Computed values

compound & space group & system & method & remark & result \\
\hline
wurtzite GaN with 8.33% Ca and 8.33% Hf on the cation sublattice & - & (0001) film, equibiaxial strain +2%, one SQS realization, cell contents Ga40Ca4Hf4N48 & r2SCAN & the same calculation in r2SCAN+rVV10 missed its lab check & ordinary component of the high-frequency dielectric tensor, E ⊥ c 5.77; extraordinary component of the high-frequency dielectric tensor, E ∥ c 5.85 \\
beta-Si3N4 & P63/m & Ge on Si's site next to a vacancy of Si, in its lowest form at each charge & HSE06 & not checked against measurements & relaxation volume (charge state -1, electron reservoir at the VBM) 2.3 Å3; relaxation volume for q = -1, EF at the CBM 0.1 Å3 \\
a single Mo adatom on Ta(110) with Ni in a quarter of its top layer & - & - & transition-state theory on PBEsol & not checked against measurements; the added element's arrangement is assumed; the prefactor is assumed, and may be tenfold off & rate per path of the adatom exchange mechanism with a surface-layer atom at 25 °C 1.5e+08 s⁻¹; rate per path of the adatom exchange mechanism with a surface-layer atom at 100 °C 1.2e+09 s⁻¹; rate per path of the adatom exchange mechanism with a surface-layer atom at 250 °C 1.2e+10 s⁻¹; rate per path of the adatom exchange mechanism with a surface-layer atom at 400 °C 4.5e+10 s⁻¹ \\
H_i in a-Ga2O3 & - & 180-atom supercell, sample 1 & DD-PBE0 + transition-state theory with r2SCAN prefactors & a learned potential made the glass; the activation energy is too high, to judge by measurements & base-10 logarithm of the defect diffusivity in cm²/s at 100 °C in the +1 charge state -20.7; base-10 logarithm of the defect diffusivity in cm²/s at 200 °C in the +1 charge state -16.4; base-10 logarithm of the defect diffusivity in cm²/s at 300 °C in the +1 charge state -13.6; base-10 logarithm of the defect diffusivity in cm²/s at 400 °C in the +1 charge state -11.6 \\